First-principles data

| formula | system | functional | remark | result | measured |
|---|---|---|---|---|---|
| GdSi contact on InGaP2(001) | - | r²SCAN with HSE06 band edges | this method failed a lab check: a barrier's change between two contacts on one III–V crystal; this method failed a lab check: a barrier's change between two nitrides or other such compounds on Si or Ge; 4f levels left out | electron barrier 0.68 eV; hole barrier 1.05 eV | - |
| ZrNi2Si2 contact on c-BN(110) | - | r²SCAN with HSE06 band edges | this method failed its lab check | electron barrier 2.80 eV; hole barrier 2.98 eV | - |
| Ru contact on InAlP2(001) | - | r²SCAN with HSE06 band edges | this method failed a lab check: a barrier's change between two contacts on one III–V crystal; this method failed a lab check: a barrier's change between two nitrides or other such compounds on Si or Ge | electron barrier 1.29 eV; hole barrier 0.94 eV | - |
| NiGa on α-Ga2O3(0001) | - | r²SCAN with HSE06 band edges | this method failed its lab check | electron barrier 0.74 eV; hole barrier 3.88 eV | - |
| Hf5Ge3 contact on SiGe(110) | - | r²SCAN with HSE06 band edges | - | electron barrier 0.39 eV; hole barrier 0.64 eV | - |
| Ir(001) on Ta2O5(110) (B-type pentoxide structure) | - | r²SCAN+rVV10 with HSE06 band edges | - | electron barrier 2.09 eV | - |
| K contact on 6H-SiC(0001) | - | r²SCAN with HSE06 band edges | this method failed its lab check | electron barrier 0.01 eV; hole barrier 2.89 eV | - |
| B in place of Si at the interface of TiC(111) on 4H-SiC(000-1) | 3.05×10¹⁴ per cm² | DFT (r2SCAN) | the cell has a built-in field; a lone dopant may differ; an idealized interface; this method failed its lab check on Si and Ge | electron barrier 1.07 eV; hole barrier 1.53 eV | - |
| cubic TiN(100)/orthorhombic GeSe(100) interface | - | r²SCAN+rVV10 with HSE06 band edges | this method failed a lab check: a barrier's change between two metals on one substrate | electron barrier 0.16 eV; hole barrier 1.17 eV | - |
| a-Nb0.6Zr0.4O2.3/4H-SiC interface | - | r²SCAN with hybrid band edges | a learned potential made the glass; this method failed a lab check: barrier for electrons | electron barrier -0.11 eV | - |
| ZrZn2 contact on 6H-SiC(000-1) | - | r²SCAN with HSE06 band edges | this method failed its lab check | electron barrier 1.15 eV; hole barrier 1.76 eV | - |
| Cu(111) on top of Na2O(111) | - | r²SCAN+rVV10 with HSE06 band edges | - | electron barrier 2.54 eV | - |
| a-Er0.9Si0.1O1.13N0.28/GaN interface | - | r²SCAN with hybrid band edges | a learned potential made the glass; this method failed a lab check: barrier for electrons; 4f levels left out | electron barrier 1.724 eV | - |
| Pt(111) on Zr-ended CaZrO3(010) (orthorhombic perovskite structure) | - | r²SCAN+rVV10 with HSE06 band edges | - | electron barrier 3.04 eV | - |
| tetragonal MnIr(112)/tetragonal Si3Ge(112) [diamond structure (110)] interface | - | r²SCAN+rVV10 with HSE06 band edges | this method failed a lab check: a barrier's change between two metals on one substrate | electron barrier 0.44 eV; hole barrier 0.39 eV | - |
| Bi contact on Cd2SeTe(110) | - | r²SCAN with HSE06 band edges | this method failed a lab check: a barrier's change between two contacts on one III–V crystal; this method failed a lab check: a barrier's change between two nitrides or other such compounds on Si or Ge | electron barrier -0.03 eV; hole barrier 1.13 eV | - |
| CoAl on 4H-SiC(000-1) | - | r²SCAN with HSE06 band edges | this method failed its lab check | electron barrier 1.07 eV; hole barrier 2.07 eV | - |
| rhombohedral Sb(0001)/tetragonal BaAu2O4(110) interface | - | r²SCAN+rVV10 with HSE06 band edges | this method failed a lab check: a barrier's change between two metals on one substrate | electron barrier 0.52 eV; hole barrier 2.48 eV | - |
| monolayer WSSe (S side down) on Pt(110) | - | r²SCAN+rVV10 with HSE06 band edges | this method failed a lab check: a barrier's change between two contacts, against spectra | electron barrier 0.862 eV; hole barrier 1.068 eV | - |
| rhombohedral Ni3S2(10-11)/cubic SiC2N4(100) interface | - | r²SCAN+rVV10 with HSE06 band edges | this method failed a lab check: a barrier's change between two metals on one substrate | electron barrier 3.70 eV; hole barrier 1.86 eV | - |
| NiAl(110) on top of layered boron nitride-type BN(0001) | - | r²SCAN+rVV10 with HSE06 band edges | - | electron barrier 3.66 eV | - |
| Lu3Si5 contact on GaAs(110) | - | r²SCAN with HSE06 band edges | this method failed a lab check: a barrier's change between two contacts on one III–V crystal; this method failed a lab check: a barrier's change between two nitrides or other such compounds on Si or Ge | electron barrier 0.54 eV; hole barrier 0.68 eV | - |
| tetragonal Nb5Te4(100)/monoclinic As2Se3(010) interface | - | r²SCAN+rVV10 with HSE06 band edges | this method failed a lab check: a barrier's change between two metals on one substrate | electron barrier 0.62 eV; hole barrier 1.35 eV | - |
| cubic V3Ge(100)/zinc-blende AlSb(110) interface | - | r²SCAN+rVV10 with HSE06 band edges | this method failed a lab check: a barrier's change between two metals on one substrate | electron barrier 0.94 eV; hole barrier 0.61 eV | - |
| ScSi contact on Si(110), with segregated B | - | r²SCAN with HSE06 band edges | this method failed its lab check | electron barrier 0.51 eV; hole barrier 0.61 eV | - |
| Rh(111) on top of quartz-type SiO2(0001) | - | r²SCAN+rVV10 with HSE06 band edges | - | electron barrier 2.84 eV | - |
| WGe2 on AlAs(110) | - | r²SCAN with HSE06 band edges | this method failed a lab check: a barrier's change between two contacts on one III–V crystal; this method failed a lab check: a barrier's change between two nitrides or other such compounds on Si or Ge | electron barrier 0.96 eV; hole barrier 1.03 eV | - |
| amorphous Dy0.8Zr0.2O1.6 on GaN | - | r²SCAN with hybrid band edges | a learned potential made the glass; this method failed a lab check: barrier for electrons; 4f levels left out | electron barrier 1.529 eV | - |
| Al(001) on top of AlN(11−20) | - | r²SCAN+rVV10 with HSE06 band edges | - | electron barrier 2.27 eV | Al on AlN: Schottky barrier for electrons 1.76 eV (film) |
| WB2 contact on O-terminated diamond(001) | - | r²SCAN with HSE06 band edges | this method failed its lab check | electron barrier 3.01 eV; hole barrier 2.29 eV | - |
| TaNi3 on ZnO(0001) | - | r²SCAN with HSE06 band edges | this method failed its lab check | electron barrier -0.71 eV; hole barrier 3.21 eV | - |
| cubic YZn(111)/orthorhombic SrCaSi(100) interface | - | r²SCAN+rVV10 with HSE06 band edges | this method failed a lab check: a barrier's change between two metals on one substrate | electron barrier 0.03 eV; hole barrier 0.81 eV | - |